Simulation summary

When Be11GeSe12 in P-31m is calculated with r2SCAN, the crystal density is 3.89 g/cm³, the energy above the convex hull of competing phases is 491 meV atom⁻¹, the cohesive energy is 3.56 eV atom⁻¹ and the total density of states (TDOS) at EF is 0.15 per eV per atom.
When Sr5Mg24Ge18 in Cmmm is calculated with r2SCAN, the bulk modulus B0 is 52 GPa.
When Ta2Pt in P4/nmm is calculated with r2SCAN, the volume per atom is 17.1 Å³ per atom.
We ran r2SCAN on LiCu4In in F-43m and found that its enthalpy of formation is -0.10 eV atom⁻¹.
When BaTa2O6 in P63/mcm is calculated with DD-r²SCANH with spin-orbit coupling, the offset of the lowest direct gap above the band gap computed with DD-r²SCANH is 0.19 eV.
We ran r2SCAN on Ag2UW2O10 in Pnma and found that its bulk modulus B0 is 86 GPa.
We ran r2SCAN on the Ti7O13 (010) surface in C2/m and found that its surface energy is 0.83 J/m^2.
We ran PBEsol on Zr2VAl3 in R-3m and found that its shear modulus is 88 GPa and its Young's modulus is 214 GPa.
We ran r²SCAN+rVV10 on Pd8GeS in P-4 and found that its crystal density is 10.64 g/cm³, its energy above the convex hull of competing phases is 40 meV atom⁻¹, its cohesive energy is 4.53 eV atom⁻¹ and its total density of states (TDOS) at EF is 0.50 per eV per atom.
We ran LDA on Rb2BaSiO4 in C2/m and found that its crystal density is 4.64 g/cm³.
When FeTiN2 in Pnma is calculated with r2SCAN, the site magnetic moment (max.) is 3.12 μB, the Js is 0.00 T, the magnitude of the spin polarization at the Fermi level is 0.00 % and the energy by which FM order is favored over the best competing order is -59 meV per magnetic atom.
We ran r²SCAN+rVV10 on BaHgSe2 in Cmc21 and found that its crystal density is 6.77 g/cm³, its energy above the convex hull of competing phases is 21 meV atom⁻¹ and its cohesive energy is 3.44 eV atom⁻¹.
We ran the study of adsorption in BEEF-vdW (on RPBE's structures) on the Ni4Al3Si (11-20) surface in R-3m (slab: large) and found that its BEEF-vdW error estimate for E_ads(Cl) is 0.20 eV, its standard deviation σ_BEEF of the binding energy of adsorbed OH is 0.29 eV and its BEEF-vdW ensemble uncertainty in the adsorption energy difference between Cl and OH is 0.15 eV.
We ran r2SCAN on the Ni12Ga4B (111) surface in Im-3m (slab: large) and found that its H2O adsorption energy using the regularized-restored SCAN (r²SCAN) functional is -0.53 eV, its NH3 adsorption energy using the regularized-restored SCAN (r²SCAN) functional is -1.27 eV and its adsorption energy of H2O relative to that of NH3 at the r²SCAN level is 0.75 eV.
We ran r²SCAN+rVV10 on In2Se3 in P31m and found that its crystal density is 5.77 g/cm³, its energy above the convex hull of competing phases is 26 meV atom⁻¹ and its cohesive energy is 3.33 eV atom⁻¹. In the lab, In2Se3 (P63/mmc) shows a density of 5.67 g/cm³. In the lab, In2Se3 (phase not stated) shows a cohesive energy of 3.05 eV per atom (heats of formation).
When CsNd2CuSe3S in Cmcm is calculated with HSE06 (remark: 4f levels left out), the theoretical bandgap is 1.78 eV.
When U5Ge3 in I4/mcm is calculated with PBEsol, the enthalpy of formation is -0.07 eV atom⁻¹. When U5Ge3 (P63/mcm) is measured, the formation enthalpy is -56.2 kcal/mol (298 K).
When the Pt6B (021) surface in C2/c is calculated with r2SCAN, the vacuum work function is 5.45 eV.
We ran r²SCAN+rVV10 on RbIn(CO3)(OH)2 in Cmcm and found that its EST(h⁺) is 0.85 eV and its self-trapped hole level depth is 1.99 eV.
We ran r2SCAN on VSbO4 in I41/amd and found that its enthalpy of formation is -1.98 eV atom⁻¹.
We ran r²SCAN+rVV10 on RbSn30MoSe32 in P1 and found that its volume per atom is 27.3 Å³ per atom.
When the IrPd21Ge8Te6 (001) surface in Cm is calculated with r2SCAN, the surface energy is 0.33 J/m^2.
When Ca7Mn8Si17O48 in P1 is calculated with r²SCAN+U, the site magnetic moment (max.) is 4.22 μB, the Js is 0.00 T and the energy by which FM order is favored over the best competing order is -11 meV per magnetic atom.
We ran an optimally tuned hybrid with spin-orbit coupling on W2Si2SeS7 in Pc and found that its theoretical bandgap is 2.21 eV.